Simulation summary

isolated neutral Cr–Ba atom pair, lowest state identified, spin-unrestricted SCF
functional: scalar-relativistic LDA
remark: unlike r2SCAN's
net number of unpaired electrons at 1.3 Å: 2
net number of unpaired electrons at 1.4 Å: 2
net number of unpaired electrons at 1.5 Å: 2
net number of unpaired electrons at 1.6 Å: 2

isolated neutral Ar–Hf atom pair, lowest state identified, spin-unrestricted SCF
functional: scalar-relativistic PBE0
remark: unlike r2SCAN's
net number of unpaired electrons at 0.4 Å: 0.00
net number of unpaired electrons at 1 Å: 0.00
net number of unpaired electrons at 1.1 Å: 2
net number of unpaired electrons at 1.2 Å: 2
net number of unpaired electrons at 1.3 Å: 2
net number of unpaired electrons at 1.4 Å: 2

isolated neutral H–Cd atom pair, lowest state identified, spin-unrestricted SCF
functional: scalar-relativistic r2SCAN
net number of unpaired electrons at 0.25 Å: 1
net number of unpaired electrons at 0.3 Å: 1
net number of unpaired electrons at 0.35 Å: 1
net number of unpaired electrons at 0.4 Å: 1
net number of unpaired electrons at 0.45 Å: 1
net number of unpaired electrons at 0.5 Å: 1

isolated neutral Be–Au atom pair, lowest state identified, spin-unrestricted SCF
functional: scalar-relativistic r2SCAN
net number of unpaired electrons at 1.6 Å: 1
net number of unpaired electrons at 1.8 Å: 1

isolated neutral Rb–La atom pair, lowest state identified, spin-unrestricted SCF
functional: scalar-relativistic r2SCAN
net number of unpaired electrons at 2.2 Å: 2
net number of unpaired electrons at 2.4 Å: 2
net number of unpaired electrons at 2.6 Å: 2
net number of unpaired electrons at 2.8 Å: 2

an isolated pair of neutral Lu and Au atoms, lowest electronic state found, spin-unrestricted
functional: scalar-relativistic ωB97M-V
remark: unlike r2SCAN's
net number of unpaired electrons at 0.45 Å: 0.00
net number of unpaired electrons at 0.6 Å: 2
net number of unpaired electrons at 1.5 Å: 0.00

an isolated pair of neutral Tc and Te atoms, lowest electronic state found, spin-unrestricted
functional: scalar-relativistic ωB97M-V
remark: unlike r2SCAN's
net number of unpaired electrons at 1.8 Å: 3

isolated neutral Ga–W atom pair, lowest state identified, spin-unrestricted SCF
functional: scalar-relativistic ωB97M-V
remark: unlike r2SCAN's
net number of unpaired electrons at 1.1 Å: 1

isolated neutral Al–Te atom pair, lowest state identified, spin-unrestricted SCF
functional: scalar-relativistic r2SCAN
net number of unpaired electrons at 0.2 Å: 1
net number of unpaired electrons at 0.25 Å: 1
net number of unpaired electrons at 0.3 Å: 1
net number of unpaired electrons at 0.35 Å: 1
net number of unpaired electrons at 0.4 Å: 3
net number of unpaired electrons at 0.45 Å: 3

Cl + Cl system (two neutral atoms in free space), lowest state identified, spin-unrestricted SCF
functional: scalar-relativistic MP2
remark: less sure, as one determinant describes the pair poorly; unlike r2SCAN's
net number of unpaired electrons at 0.25 Å: 0.00
net number of unpaired electrons at 0.3 Å: 0.00

isolated neutral Sr–Ba atom pair, lowest state identified, spin-unrestricted SCF
functional: scalar-relativistic CCSD(T)
remark: unlike r2SCAN's
net number of unpaired electrons at 0.6 Å: 2
net number of unpaired electrons at 0.7 Å: 0.00
net number of unpaired electrons at 1.5 Å: 2
net number of unpaired electrons at 1.6 Å: 2
net number of unpaired electrons at 3.25 Å: 0.00
net number of unpaired electrons at 3.5 Å: 0.00

isolated neutral Cl–Hf atom pair, lowest state identified, spin-unrestricted SCF
functional: scalar-relativistic r2SCAN
net number of unpaired electrons at 0.3 Å: 1
net number of unpaired electrons at 0.35 Å: 1
net number of unpaired electrons at 0.4 Å: 1
net number of unpaired electrons at 0.45 Å: 1
net number of unpaired electrons at 0.5 Å: 1
net number of unpaired electrons at 0.6 Å: 1

isolated neutral Si–Mn atom pair, lowest state identified, spin-unrestricted SCF
functional: scalar-relativistic r2SCAN
net number of unpaired electrons at 0.45 Å: 1
net number of unpaired electrons at 0.5 Å: 1
net number of unpaired electrons at 0.6 Å: 1
net number of unpaired electrons at 0.7 Å: 1
net number of unpaired electrons at 0.8 Å: 1
net number of unpaired electrons at 0.9 Å: 1

isolated neutral F–Co atom pair, lowest state identified, spin-unrestricted SCF
functional: scalar-relativistic CCSD(T)
remark: unlike r2SCAN's
net number of unpaired electrons at 0.35 Å: 0.00

isolated neutral Mg–Bi atom pair, lowest state identified, spin-unrestricted SCF
functional: scalar-relativistic r2SCAN
net number of unpaired electrons at 1.2 Å: 1
net number of unpaired electrons at 1.3 Å: 1
net number of unpaired electrons at 1.4 Å: 1
net number of unpaired electrons at 1.5 Å: 1
net number of unpaired electrons at 1.6 Å: 1
net number of unpaired electrons at 1.8 Å: 1

isolated neutral H–Cs atom pair, lowest state identified, spin-unrestricted SCF
functional: scalar-relativistic LDA
remark: unlike r2SCAN's
net number of unpaired electrons at 0.2 Å: 0.00
net number of unpaired electrons at 0.3 Å: 0.00
net number of unpaired electrons at 0.35 Å: 0.00
net number of unpaired electrons at 0.9 Å: 0.00